Calculated properties

Within GGA-PBEsol, m-LaNbO4 is found to have a bulk elastic modulus of 127 GPa. As measured, it has a bulk modulus of 111 GPa. Within r²SCAN, Ta4W (I4/m) is found to have a bulk elastic modulus of 219 GPa. Within r²SCAN, BiFe2SbO6 (Cmc21) is found to have a bulk elastic modulus of 68 GPa. Within r²SCAN, Cd4MnFe4Al6S20 (R-3m) is found to have a bulk elastic modulus of 83 GPa. CuAlTe2 (I-42d) was studied in r²SCAN, where its bulk elastic modulus equals 56 GPa. Within r²SCAN, 2H delafossite AgAlO2 is found to have a bulk elastic modulus of 175 GPa. SrP (P-62m) was studied in r2SCAN+rVV10, where its bulk elastic modulus equals 50 GPa. Within r²SCAN, Co2ZnSi (P4/mmm) is found to have a bulk elastic modulus of 200 GPa. Within r²SCAN, Ti2MoFe6 (I41/amd) is found to have a bulk elastic modulus of 163 GPa. Sc3Pt3SiP2 (P-62m) was studied in r²SCAN, where its bulk elastic modulus equals 169 GPa. Within r²SCAN, YCoCdZn3 (R3m) is found to have a bulk elastic modulus of 89 GPa. Within r²SCAN, Cu2P4S11 (C2) is found to have a bulk elastic modulus of 30 GPa. Re(NH3)2O(OH)2·2H2O (C2) was studied in r2SCAN+rVV10, where its bulk elastic modulus equals 46 GPa. Zr9CoPd9Pb8Bi (P31m) was studied in r²SCAN, where its bulk elastic modulus equals 118 GPa. Within r2SCAN+rVV10, Ga2Te5 (I4/m) is found to have a bulk elastic modulus of 24 GPa. Within r²SCAN, W5Si (P4/mmm) is found to have a bulk elastic modulus of 299 GPa. Within r²SCAN, MnAl3 (Pm-3m) is found to have a bulk elastic modulus of 93 GPa. NiRh3Al4 (I4/mmm) was studied in r²SCAN, where its bulk elastic modulus equals 204 GPa. Within r2SCAN+U, CaMnFe4O8 (F-43m) is found to have a bulk elastic modulus of 163 GPa. KMn4Fe2O11(OH) (C2/m) was studied in r2SCAN+U, where its bulk elastic modulus equals 117 GPa. Within r²SCAN, Ta2Fe3Ga (R-3m) is found to have a bulk elastic modulus of 188 GPa. Within r2SCAN+U, Fe3Mo5O12 (P1) is found to have a bulk elastic modulus of 200 GPa. Within r²SCAN, TiAu4 (I4/m) is found to have a bulk elastic modulus of 158 GPa. Within r²SCAN, Ti2MoCrB8 (R3m) is found to have a bulk elastic modulus of 264 GPa.